First-principles data

At the r²SCAN+D3(BJ) level, a neutral Ca vacancy in CaOBr [C2/m] (24-atom cell) shows a calculated largest gap near E_F of 3.020 eV and a calculated HOMO-LUMO gap of 0.044 eV.

According to HSE, a Ti substitutional on Lu (site 2 of 3) in monoclinic YLuO3 [#8] (1 out of 6) has a calculated largest gap near E_F of 2.817 eV, a calculated HOMO-LUMO gap of 2.817 eV, a total spin moment per cell of 1 Bohr magnetons and a maximum local spin moment of 0.766 Bohr magnetons.

According to HSE, neutral antisite Mg on the Cd sublattice (site 1 of 3) in tetragonal MgCd6ZnS8 [#111] (cell size N_atoms = 32) has a calculated largest gap near E_F of 2.612 eV and a calculated HOMO-LUMO gap of 2.612 eV.

At the GGA-PBEsol level, Sc substituting for Y in YGaAl6N8 [P-42m] (1 in 4) shows a calculated largest gap near E_F of 2.607 eV and a calculated HOMO-LUMO gap of 2.607 eV.

According to DD-r²SCANH, a Mn substitutional on Si in orthorhombic SiSe2 (1 out of 12) has a calculated largest gap near E_F of 1.655 eV, a calculated HOMO-LUMO gap of 1.439 eV, a total spin moment per cell of 3 Bohr magnetons and a maximum local spin moment of 3.779 Bohr magnetons. When undoped SiSe2 (phase not stated) is measured, the band gap is 2.4 eV.

At the DSH level, triclinic Cs2SbSnH [#2] shows a calculated largest gap near E_F of 1.237 eV and a calculated HOMO-LUMO gap of 1.237 eV.

At the GW (G₀W₀@r²SCAN) level, tetragonal LiZn2GaO4 [#121] shows a calculated largest gap near E_F of 3.885 eV and a calculated HOMO-LUMO gap of 3.885 eV.

According to HSE, a neutral F monovacancy (site 1 of 3) in a sheet of MgSb2F8 (cell size N_atoms = 33) has a calculated largest gap near E_F of 2.766 eV, a calculated HOMO-LUMO gap of 2.378 eV, a total spin moment per cell of 1 Bohr magnetons and a maximum local spin moment of 0.171 Bohr magnetons.